Task: estimate the DD-r²SCAN result for Au on Ga's site in wurtzite GaN (P63mc) (net spin 1 μB at charge -1 and 0 μB at charge -2).
Answer: transition level above valence band (-1/-2) 2.45 eV and transition level below conduction band (-1/-2) 1.24 eV

Task: estimate the PBEsol (partly with r²SCAN force constants) + T-matrix and Boltzmann transport result for In on Mg's site in MgO (Fm-3m) (charge +1, no free-carrier scattering, 1e20 defects/cm³) (remark: the same calculation in r2SCAN missed its lab check on dopants that give free carriers; the defect's scattering is probably a little low).
Answer: lattice thermal conductivity at 300 K (with only the defect's force-constant change) 49.8 W/(m K)

Task: estimate the ωB97X-D3(BJ) result for gaseous Ga(O)H⁺ (doublet, cation of: hydridooxogallium).
Answer: zero-point energy 0.243 eV

Task: estimate the RPBE + transition-state theory with r²SCAN vibrations result for the Pt$_\text{i}$ defect in Pt$_{2}$Si (I4/mmm, tetragonal) (remark: the same calculation in r2SCAN missed its lab check on diffusion in compounds).
Answer: log10 of the defect's own diffusion coefficient in cm²/s at 300 °C (along c) -7.6

Task: estimate the optB88-vdW//rev-vdW-DF2 result for the reaction MoNF* → MoN* + F* on Mo/N-terminated β-Mo2N(001) (remark: the same calculation in rev-vdW-DF2 missed its lab check).
Answer: activation barrier from the adsorbed reactant 1.16 eV

Q: What does r²SCAN+rVV10 give for rutile-type TiO$_{2}$ with 2 substitutional Y on the Ti sublattice and 1 vacancy on the O sublattice per 8-formula-unit cell (lowest-energy configuration found, (001) film under +2% biaxial strain, space group Imm2, ideal rutile axes with a ≤ b) (remark: not checked against measurements)?
A: The lattice constant a is 4.841 Å, the lattice constant b is 4.841 Å, the lattice constant c is 3.100 Å, the volume per formula unit is 36.13 Å³ and the largest deviation of a cell angle from 90° is 6.1 degrees.

Task: estimate the B2GP-PLYP-D3(BJ)//ωB97X-D3(BJ) result for the production of OH⁻ plus MoF$_{5}$ by dissociative attachment of a free electron to vapor-phase MoF$_{5}$(OH) (remark: not checked against measurements).
Answer: thermochemical threshold energy at 0 K 1.20 eV

Task: estimate the PBEsol on r²SCAN geometries result for Cu on Ti's site in Ti2N (P42/mnm) (rich limits set by the pure elements or spontaneous vacancies, ignoring other compounds) (remark: not checked against measurements).
Answer: solution energy (Ti-rich, Cu from bulk Cu) 3.28 eV and solution energy (N-rich, Cu from bulk Cu) 1.07 eV

Task: estimate the RPBE on rescaled rev-vdW-DF2 geometries result for Al_Si in CsCl-type RuSi(110) (Ru/Si termination, site depth 2.1 Å) (remark: the same calculation in rev-vdW-DF2 missed its lab check on pure metals).
Answer: substitution energy (Al taken from solid Al, Si returned to solid Si) -0.33 eV and segregation energy (from the like site 4.2 Å deep, negative if this site is favored) 0.11 eV

Task: estimate the r²SCAN+rVV10//rev-vdW-DF2 result for MoF$_{4}$ adsorbed on the Si-terminated (112) surface of tetragonal MoSi$_{2}$ (remark: the same calculation in rev-vdW-DF2 missed its lab check on binding energies; some starts fell apart, so it may be short-lived).
Answer: harmonic free energy of adsorption at 10 Pa (200 °C) -1.89 eV, harmonic free energy of adsorption at 10 Pa (300 °C) -1.60 eV and harmonic free energy of adsorption at 10 Pa (400 °C) -1.31 eV

Q: What does optB88-vdW//rev-vdW-DF2 give for Al(CH$_{3}$)BrCl(ads) → Al(CH$_{3}$)Br(ads) + Cl(ads) on Al-terminated γ-TiAl(110) (remark: the same calculation in rev-vdW-DF2 missed its lab check)?
A: The activation barrier from the adsorbed reactant is 0.21 eV and the energy of the transition state relative to the gas-phase reactant is -1.55 eV.

Q: What does HSE06 give for oxygen-vacancy–nitrogen complex near the interface of an amorphous Al$_{2}$O$_{3}$ film on amorphous SiO$_{2}$ (a-Al$_{2}$O$_{3}$ side of interface 1, d = 1.2 Å) (remark: one site in one model; includes a wider rearrangement of the stack; this method missed its lab check)?
A: The transition level above valence band of amorphous Al2O3 (+2/+1) is 1.72 eV and the transition level above valence band of amorphous Al2O3 (+1/0) is 1.95 eV.

Task: estimate the transition-state theory on rev-vdW-DF2//r²SCAN+rVV10 result for MoF6 adsorbed on a full inhibitor layer of butylphosphonic acid (bound by BuPO3H2 + OH* → PC4H10O3* + H2O; 5.4 per nm²), less one molecule per cell, on non-crystalline Al$_{2}$O$_{3}$ with 7.2 surface OH groups per square nanometer (cell footprint 1.11 nm²) (remark: not checked against measurements; one patch of a glass that a learned potential made; the reference layer relaxed to a lower form; the slab has a lower form; with estimated vibrations).
Answer: Arrhenius activation energy of molecular desorption (400 °C) 0.50 eV, log10 of the rate constant of molecular desorption in s⁻¹ (250 °C) 10.5, log10 of the rate constant of molecular desorption in s⁻¹ (400 °C) 11.6 and log10 of the rate constant of molecular desorption in s⁻¹ (550 °C) 12.3

Q: What does TASK on r²SCAN geometries give for the β polymorph of Ga$_{2}$O$_{3}$ (C2/m) with 6.3×10²⁰ molybdenum atoms per cm³ in place of 1.67% of its gallium atoms (periodic neutral impurity centers, 6 O in the first coordination shell, pristine r2SCAN lattice vectors, non-SOC calculation) (remark: not checked against measurements; other states lie between the host-like edges)?
A: The calculated change in the band gap on doping (between the host-like band edges) is 0.063 eV.

Task: estimate the LAK on r²SCAN geometries result for an O atom (neighbours Zn at 1.92 Å (which has 3 O), Zn at 1.95 Å (4 O), Zn at 1.97 Å (4 O), Zn at 2.11 Å (4 O); 3.3 Å from the defect) at an O vacancy holding one H (charge 0; as H on metal; the missing O was bonded to 2 In and 1 Zn; nearest metals In at 2.3 Å, Zn at 2.5 Å, Zn at 2.6 Å, In at 2.7 Å and In at 2.8 Å) in amorphous In-Zn oxide (In:Zn = 1:5) (remark: not checked against measurements; a learned potential made the glass; the structure isn't a minimum in HSE06; this form is never the stable one in HSE06).
Answer: isotropic ¹⁷O hyperfine coupling -29.8 MHz, principal ¹⁷O hyperfine value (smallest in size) -20.5 MHz, principal ¹⁷O hyperfine value (middle in size) -20.9 MHz and principal ¹⁷O hyperfine value (largest in size) -48.0 MHz

Task: estimate the r2SCAN result for an O atom (bonded to 2 In and 2 Zn; 3.59 Å from the defect) at an O vacancy (charge 0; the missing O was bonded to 3 In and 1 Zn; nearest metals In at 1.7 Å, Zn at 2.0 Å, In at 2.5 Å, In at 2.9 Å and In at 2.9 Å) in amorphous InGaZnO4 of low density (5.53 g/cm³) (remark: not checked against measurements; a learned potential made the glass; with the core hole its sign may differ).
Answer: initial-state O 1s binding-energy shift (relative to its element's mean in the defect-free film) -0.07 eV and initial-state O 1s binding-energy shift (relative to the same atom without the defect) -0.44 eV

Task: estimate the a collision-limit estimate on PBE0-D3(BJ) result for the gas-phase reaction TaCl3(NH2)2 → TaCl3(NH2) + NH2 (remark: not checked against measurements).
Answer: log10 of an upper bound on the high-pressure rate constant in s⁻¹ (200 °C) -18.8, log10 of an upper bound on the high-pressure rate constant in s⁻¹ (300 °C) -12.3 and log10 of an upper bound on the high-pressure rate constant in s⁻¹ (400 °C) -7.7

Q: What does r2SCAN give for an O vacancy in amorphous In-Ga-Zn oxide (In:Ga:Zn = 1:4:1) (mean over O sites bonded to 3 Ga + 1 Zn) (remark: a learned potential made the glass; not checked against measurements)?
A: The energy relative to the average O site (charge +2) is -0.30 eV.

Q: What does rev-vdW-DF2 give for the CuAl(110) surface (C2/m, monoclinic) (outer planes as cut: Al/Al/Al/Cu at depths of 0.0/0.5/0.9/1.4 Å, axes: 12.1 × 4.1 × 6.9 Å) (remark: not checked against measurements; the surface reconstructs far from this termination)?
A: The surface energy (at mid-range chemical potentials) is 1.4 J/m2, the surface energy (Al-poor limit) is 1.5 J/m2 and the surface energy (Al-rich limit) is 1.4 J/m2.

Q: What does ωB97M-V//PBE0-D3(BJ) give for the gas-phase reaction MoCpEt(CO)3 + NH3 → MoCp(NH2)(CO)3 + C2H6 (remark: not checked against measurements)?
A: The reaction enthalpy at 298 K is -3.6 kJ/mol, the Gibbs energy of reaction at 298 K and 1 bar is -6 kJ/mol, the Gibbs energy of reaction at 500 K and 1 bar is -8 kJ/mol and the Gibbs energy of reaction at 700 K and 1 bar is -11 kJ/mol.

Q: What does ωB97M-V//ωB97X-D3(BJ) give for gaseous CBr3I (name: tribromoiodomethane) (remark: not checked against measurements; the ion is at best metastable)?
A: The adiabatic ionization energy (the cation is rearranged) is 9.50 eV.

Task: estimate the rev-vdW-DF2//r²SCAN+rVV10 result for an inhibitor layer of isopropanol (bound by iPrOH + OH* → C3H7O* + H2O) on non-crystalline HfO$_{2}$ with 6.7 surface OH groups per square nanometer (cell footprint 1.19 nm²) (remark: r2SCAN+rVV10 missed its lab check on layers' densities and losses; one patch of a glass that a learned potential made; the full layer is unfavourable at 200 °C and 100 Pa).
Answer: reaction energy per added molecule (from 4.2 to 5 per nm²) 0.51 eV and reaction energy per added molecule (from 5 to 5.9 per nm²) 1.44 eV

Q: What does r2SCAN give for a Ti atom (bonded to 5 N at 2.08 to 2.15 Å and 1 O at 2.14 Å; bonded to the added O; 2.1 Å into the electrode from the electrode's outer plane against the amorphous SiO2) at O on N's site (4.2 Å into the electrode from the electrode's outer plane against the amorphous HfO2) in a stack of a-HfO$_{2}$/a-SiO$_{2}$ MIM structure (TiN(001) electrodes, added O dose of 1.7 × 10¹⁴ atoms/cm²) (remark: one small model of the interface)?
A: The Bader charge of Ti (ground state) is 1.81 e.

Task: estimate the ωB97M-V//ωB97X-D3(BJ) result for the gas-phase dissociation InF3(PMe3)⁻ → InF2(PMe3)⁻ + F (remark: not checked against measurements).
Answer: dissociation energy at 0 K 3.52 eV

Q: What does RPBE//rev-vdW-DF2 give for AlH2Cl adsorbed on Al-terminated θ-CuAl2(001) (remark: the same calculation in rev-vdW-DF2 missed its lab check on binding energies)?
A: The harmonic free energy of adsorption at 10 Pa (200 °C) is -0.02 eV, the harmonic free energy of adsorption at 10 Pa (300 °C) is 0.24 eV and the harmonic free energy of adsorption at 10 Pa (400 °C) is 0.49 eV.

Q: What does CCSD(T)//ωB97X-D3(BJ) give for the gas-phase dissociative electron attachment e⁻ + SiF3(NCO) → SiF3⁻ + NCO (remark: not checked against measurements)?
A: The thermochemical threshold energy at 0 K is 3.15 eV.

Task: estimate the HISS result for hydrogen interstitial (H_i) in amorphous In-Zn oxide with In:Zn = 5:1 (S1 (174-atom structural model)) (remark: a learned potential made the glass; not checked against measurements).
Answer: transition level below conduction band (+1/-1, between each charge's most stable site, counting only the hydride at -1) -0.89 eV and transition level below conduction band (+1/-1, between each charge's most stable site) -0.62 eV

Task: estimate the CCSD(T)//ωB97X-D3(BJ) result for the gas-phase dissociative electron attachment e⁻ + BEtCl2 → BEtCl⁻ + Cl (remark: not checked against measurements).
Answer: thermochemical threshold energy at 0 K 4.42 eV

Q: What does r²SCAN+rVV10 give for the reaction Si-O + H2 → Si-H + H-O of one molecule with one Si-O bond in glassy SiO$_{2}$ (attack on Si bonded to 4 O, cleaving one typical 1.62 Å bond to O that bridges 2 Si at 139°) (remark: not checked against measurements; a learned potential made the glass)?
A: The energy of the molecule beside the bond before it reacts (relative to the free gas and the empty glass) is -0.05 eV.

Task: estimate the r²SCAN+rVV10 result for layered hexagonal (held flat) Al0.67Sc0.33N with Hf on 12.5% of the cation sites and compensating vacancies on 4.17% of the cation sites (stress-free, one quasi-random Al24Sc16Hf6N48 cell).
Answer: mean Bader charge of Al 2.51 e, mean Bader charge of Sc 1.89 e, mean Bader charge of Hf 2.33 e and mean Bader charge of N -2.17 e

Task: estimate the rev-vdW-DF2//r²SCAN+rVV10 result for bare Cu(110) (0.72 nm² cell).
Answer: work function 4.73 eV

Q: What does r2SCAN give for an O atom (bonded to 1 In, 2 Ga and 1 Zn at 1.94 to 2.10 Å) in amorphous multicomponent oxide with In, Ga and Zn cations in a mole ratio of 1:3:2 (defect-free, melt-quenched sample 3) (remark: such values missed their lab check; a learned potential made the glass)?
A: The quadrupole coupling C_Q of ¹⁷O is -1.80 MHz and the field-gradient asymmetry η is 0.77.